Simulation summary

monoclinic HfO2 in No. 14, silicon atom occupying a hafnium lattice site complexed with a hafnium vacancy defect (SiHf–VHf), charge -3, spin 1/2, about C1 symmetry, nucleus: O with 4 Hf at 2.13 to 2.24 Å, 2.75 Å from the atom with the most spin; r²SCAN on HSE06 geometries (remark: in a test radical the isotropic part was over 25% off the all-electron value); isotropic ¹⁷O HFCC: -4.09 MHz; anisotropic ¹⁷O hyperfine coupling constant b (A∥ = a + 2b): -3.48 MHz